Computed values

With r²SCAN, we obtain for hexagonal lithium silver antimonide (LiAg₂Sb) (P6₃/mmc, no. 194) a theoretical density of 7.23 g/cc, a decomposition energy (negative if stable) of 87 meV per atom, an E_coh of 2.63 eV atom⁻¹ and a total density of states (TDOS) at E_F of 0.20 per eV per atom.